Computed values

rhombohedral Ca$_{3}$SnBr$_{8}$ in No. 166 by r²SCAN+rVV10 shifted to the HSE06 gap -> onset of direct absorption at 1 per μm 4.17 eV, theoretical onset above band gap 0.32 eV, onset of direct absorption at 10 per μm 4.22 eV, direct absorption at 589 nm 0.00 per μm, efficiency of an ideal solar cell 0.5 μm thick by direct absorption 0.0 %
monoclinic Ag$_{2}$CdSiTe$_{3}$Se in No. 8 by hybrid DFT (HSE06) -> theoretical least direct gap 1.14 eV, theoretical band gap with spin-orbit coupling 0.99 eV, theoretical least direct gap with spin-orbit coupling 0.99 eV
cubic La$_{3}$Ni$_{6}$Zn$_{2}$ in No. 229 by DFT (r2SCAN) -> field gradient Vzz (La) 14.2 ×10²¹ V/m², field gradient's asymmetry (La) 0.00, quadrupole coupling size (La) 70.6 MHz, highest NQR line (La) 15.1 MHz, field gradient Vzz (Ni) 4.44 ×10²¹ V/m², field gradient's asymmetry (Ni) 0.77
tetragonal La$_{2}$MgAu$_{3}$Al$_{4}$ in No. 115 by DFT (r2SCAN) -> reflectance (450 nm) 51 %, reflectance (550 nm) 50 %, reflectance (633 nm) 48 %, reflectance (650 nm) 48 %
CsCl-type TiFe by DFT (r2SCAN) -> permittivity at 633 nm (ε1) 25, permittivity at 633 nm (ε2) 38
Nb4ZnGaC2 in P-6m2 by DFT (r2SCAN) -> electrons per atom (filled shells, Nb 4d) 4.2, band centre from the Fermi level (filled shells, Nb 4d) -3.10 eV, electrons per atom (filled shells, Zn 3d) 9.9, band centre from the Fermi level (filled shells, Zn 3d) -6.90 eV, electrons per atom (filled shells, Ga 4s) 1.1, band centre from the Fermi level (filled shells, Ga 4s) -6.52 eV
monoclinic Ag$_{5}$AuF$_{4}$ in No. 8 by r²SCAN shifted to the HSE06 gap -> refractive index at long wavelengths 2.37, electronic permittivity 5.64, refractive index at 589 nm 2.71, birefringence at long wavelengths 0.206, birefringence at 589 nm 0.316, onset of direct absorption at 1 per μm 2.16 eV
Ba2CdZnAs2F2 in P-4m2 by hybrid DFT (HSE06) -> theoretical least direct gap 1.28 eV, theoretical band gap with spin-orbit coupling 1.19 eV
Ag2Cr2VS6 in C2/m by DFT (r2SCAN) -> mean Bader charge (Ag) 0.42 e, mean Bader charge (Cr) 1.40 e, mean Bader charge (V) 1.62 e, mean Bader charge (S) -0.88 e
Sr2NiZn3Ge4 in P-4m2 by DFT (r2SCAN) -> quadrupole coupling size (Ni) 0.516 MHz, highest NQR line (Ni) 0.258 MHz
orthorhombic La$_{4}$GaSnO in No. 63 by DFT (r2SCAN) -> absorption of a small sphere in water (400 to 700 nm) 20 μm²/μm³, absorption of a small sphere in water (700 to 1350 nm) 6.4 μm²/μm³
Rb4PbO4 in P-1 by DFT (r2SCAN) -> elastic constant (C45) -2.2 GPa, elastic constant (C46) 0.6 GPa, elastic constant (C56) -0.1 GPa
monoclinic Cs$_{3}$PaCl$_{7}$ in No. 8 by r²SCAN+rVV10 -> site moments (Pa) 0.92 μB
tetragonal rubidium monosilicide in No. 142 by DFT (r2SCAN) -> electron mass (in the ab plane) 0.42 m_e, electron mass (along c) 0.47 m_e
orthorhombic ordered Ta$_{0.5}$Nb$_{0.5}$Pd$_{2}$ in No. 47 by DFT (r2SCAN) -> elastic constant (C44) 125 GPa, elastic constant (C55) 56.2 GPa, elastic constant (C66) 119 GPa
rhombohedral TlIn$_{2}$PuI$_{6}$ in No. 146 by r²SCAN+U -> other spins edge below the valence band top 0.05 eV, other spins edge above the conduction band bottom 1.74 eV
cubic CaLaMgZn in No. 216 by DFT (r2SCAN) -> absorption of a small sphere in water (400 to 700 nm) 28 μm²/μm³, absorption of a small sphere in water (700 to 1350 nm) 7.1 μm²/μm³
tetragonal Ti$_{2}$MnNiRh$_{2}$Al$_{2}$ in No. 115 by DFT (r2SCAN) -> colour CIELAB (L*) 78, colour CIELAB (a*) 0.00, colour CIELAB (b*) -1, colour CIELAB (C*) 1
orthorhombic ordered Hf$_{0.5}$Zr$_{2.5}$In in No. 55 by DFT (r2SCAN) -> states at Fermi level with spin-orbit coupling 0.71 per eV per atom
monoclinic Sr$_{5}$RhAg in No. 11 by DFT (r2SCAN) -> states at the Fermi level 0.53 per eV per atom
orthorhombic IrPSe in No. 31 by DFT (r2SCAN) -> formation energy -0.71 eV per atom
trigonal AgNiAuF$_{6}$ in No. 163 by r²SCAN+U -> electrons per atom (filled shells, F 2p) 5.6, band centre from the valence band top (filled shells, F 2p) -4.22 eV
orthorhombic WCrP$_{2}$ in No. 26 by DFT (r2SCAN) -> mean Bader charge (W) 0.90 e, mean Bader charge (Cr) 0.93 e, mean Bader charge (P) -0.92 e
Ta7Mn6 in R-3m by DFT (r2SCAN) -> electrons per atom (filled shells, Ta 5d) 4.1, band centre from the Fermi level (filled shells, Ta 5d) -2.11 eV, electrons per atom (filled shells, Mn 3d) 5.7, band centre from the Fermi level (filled shells, Mn 3d) -2.34 eV
monoclinic C$_{10}$H$_{22}$N$_{2}$O in No. 15 by r²SCAN+rVV10 -> mean electron effective mass 0.76 electron masses
hexagonal ScFe$_{6}$Si$_{6}$ in No. 191 by DFT (r2SCAN) -> volume 12.5 Å³ per atom
Ti5TaSn2 in I4/mmm by DFT (r2SCAN) -> interband ε2 (3 eV) 17, interband ε2 (5 eV) 12
hexagonal Ca$_{4}$Cu$_{3}$Zn$_{2}$P$_{5}$ in No. 194 by DFT (r2SCAN) -> distance to the next valence band 0.00 eV
NbWIr2 in P4/mmm by DFT (r2SCAN) -> states at the Fermi level 0.65 per eV per atom
monoclinic Zn$_{2}$AsPO$_{7}$ in No. 8 by DFT (r2SCAN) -> field gradient Vzz (Zn) 6.72 ×10²¹ V/m², field gradient's asymmetry (Zn) 0.16, quadrupole coupling size (Zn) 19.8 MHz, highest NQR line (Zn) 5.91 MHz, field gradient Vzz (As) 15.9 ×10²¹ V/m², field gradient's asymmetry (As) 0.15
Ba2Rh3Sn in R-3m by DFT (r2SCAN) -> interband ε2 (3 eV) 11, interband ε2 (5 eV) 6.3
α-K$_{2}$Hg$_{3}$Sn$_{2}$S$_{8}$ by r²SCAN+rVV10 -> gap slope with pressure -117 meV/GPa, theoretical gap slope with log volume 2.42 eV, theoretical least direct gap slope with log volume 0.88 eV, hydrostatic bulk modulus 20.7 GPa